monoclinic ordered Ba0.75Sr0.25IBr (Pm, monoclinic) by rev-vdW-DF2 (remark: doubtful: it includes the strain energy of another functional's geometry) => alloy formation enthalpy from the Pnma parent compounds BaIBr and SrIBr 3.250 meV/atom
BaSr3I4Br4 (Pm) by r²SCAN+D3(BJ) (remark: doubtful: it includes the strain energy of another functional's geometry) => alloy formation enthalpy from the Pnma parent compounds BaIBr and SrIBr 4.001 meV/atom